| Formula | Symmetry | Case | Method | Remark | Energy per atom referenced to the Pnma structure [meV atom⁻¹] |
|---|---|---|---|---|---|
| SbOF | P2_1/c, monoclinic | - | PBEsol+D3 | - | 0.66 |
| HfSi | Fm-3m | - | r2SCAN | doubtful: it includes the strain energy of another functional's geometry | 257.8 |
| cubic TaKO3 | - | relaxed from P4/mbm | LDA | - | -299.7 |
| cubic PbCsBr3 | - | - | WC | doubtful: it includes the strain energy of another functional's geometry | 28.29 |
| Al2SiO5 | C2/c | - | MACE-MPA-0 (machine-learned potential) | - | 97.94 |
| AlYO3 | R-3c, rhombohedral | - | MACE-MPA-0 (machine-learned potential) | - | 29.03 |
| anatase TiO2 | - | - | GFN1-xTB (tight binding) | - | -55.37 |
| NaMgF3 | Pm-3m | - | PBEsol+D3 | - | 43.44 |
| ZrSi | P6_3/mmc, hexagonal | - | PBE+D2 | - | 832.8 |
| delta-HAlO2 | Pmn2_1, orthorhombic | - | r2SCAN+D3(BJ) | doubtful: it includes the strain energy of another functional's geometry | 21.67 |
| CaF2 | Pmc2_1, orthorhombic | - | vdW-DF | - | 172.6 |
| BaI2 | P-3m1 | - | r2SCAN | doubtful: it includes the strain energy of another functional's geometry | 63.83 |